Simulation summary

With OFR2, we obtain for the Cr-Pt-Al compound Cr₃Pt₁₂Al (space group P4/mmm) a total magnetic moment per atom of 0.51 Bohr magnetons per atom.
With BEEF-vdW, we obtain for the copper bismuth oxide CuBi₂O₆ (space group C2) a total magnetic moment per atom of 0.00 Bohr magnetons per atom.
Calculations on IrCoIn2 (space group P4/mmm) with DFT-PBEsol yield a total magnetic moment per atom of 0.13 Bohr magnetons per atom.
With HSE03, we obtain for PuAl3 (space group Pm-3m) a total magnetic moment per atom of 0.00 Bohr magnetons per atom.
Calculations on the iron aluminum boride FeAl₂B₂ (space group P4/mbm) with DFT-r2SCAN yield a total magnetic moment per atom of 0.07 Bohr magnetons per atom.
With PBEsol+SOC, we obtain for CoNi (space group Pmma) (at 20 GPa) a total magnetic moment per atom of 1.14 Bohr magnetons per atom. When CoNi (Fm-3m) at ambient pressure is measured, the saturation moment per atom is 1.2 μB (extrapolated to 0 K and infinite field, magnetic induction).
With N12, we obtain for the Zr-Fe-Co compound Zr₂Fe₃Co (space group P6₃/mmc) a total magnetic moment per atom of 0.70 Bohr magnetons per atom.
With DFT-PBEsol, we obtain for cerium fluorosulfide (space group P4/nmm) ((001) biaxial strain, ε = +1.5%) a total magnetic moment per atom of 0.31 Bohr magnetons per atom.
Calculations on Ca3Cr2O7 (space group I4/mmm) with TASK (remark: not the ground state) yield a total magnetic moment per atom of 0.33 Bohr magnetons per atom.
With AM05, we obtain for neptunium monophosphide (space group P6̄m2) a total magnetic moment per atom of 1.89 Bohr magnetons per atom.
With mBEEF, we obtain for ReSnS2Se2 (space group P-3m1) a total magnetic moment per atom of 0.28 Bohr magnetons per atom.
With DFT (LDA), we obtain for CoPd5 (space group Cmmm) (spins up-up-down) a total magnetic moment per atom of 0.20 Bohr magnetons per atom.
Calculations on Ba2CoB2O6 (space group R-3m) (+3.6% biaxial strain in the (0001) plane, other dimensions held) with HSEsol yield a total magnetic moment per atom of 0.27 Bohr magnetons per atom.
Calculations on the sodium manganese bismuth oxide Na₃Mn₂BiO₆ (space group C2) ((001) biaxial strain, ε = +2.25%) with DFT-PBEsol yield a total magnetic moment per atom of 0.00 Bohr magnetons per atom.
With DFT-PBEsol, we obtain for alpha-nickel molybdate ((001) biaxial strain, ε = +2.4%) a total magnetic moment per atom of 0.33 Bohr magnetons per atom.
Calculations on the Ir-Co compound Ir₃Co₄ (space group R3m) (uniaxially strained by +2% along [11̄00], zero transverse strain) with DFT-PBEsol yield a total magnetic moment per atom of 0.97 Bohr magnetons per atom.
Calculations on LiRhCo2C (space group P4/mmm) with rSCAN yield a total magnetic moment per atom of 0.65 Bohr magnetons per atom.
With optB88-vdW, we obtain for the Mn-Co-Mg compound Mn₂CoMg (space group F4̄3m) (remark: not the ground state) a total magnetic moment per atom of 1.89 Bohr magnetons per atom.
With MS-PBEl, we obtain for the magnesium cerium neodymium silicide Mg₄CeNdSi₄ (space group I4/mmm) ([110]–[001] shear strain: +2.25%) a total magnetic moment per atom of 0.42 Bohr magnetons per atom.
Calculations on L10-ordered MnGa with r2SCAN+rVV10 (remark: not the ground state; doubtful: it relaxed to a cell whose proportions differ from the given one's by over 8%) yield a total magnetic moment per atom of 0.00 Bohr magnetons per atom.
With PBE+U, we obtain for K3LuMn2O7 (space group P63/mmc) a total magnetic moment per atom of 0.46 Bohr magnetons per atom.
Calculations on C4H12CuN2O4 (space group P21/c) (at 1 GPa) with DFT-r2SCAN yield a total magnetic moment per atom of 0.04 Bohr magnetons per atom.
With DFT-PBEsol, we obtain for the Cr-Co compound Cr₃Co (space group Pm3̄n) (-0.8% uniaxial deformation along [001]) a total magnetic moment per atom of 0.33 Bohr magnetons per atom.
With DFT-r2SCAN, we obtain for the Hf-Fe-Co compound HfFe₄Co (space group F4̄3m) a total magnetic moment per atom of 1.82 Bohr magnetons per atom.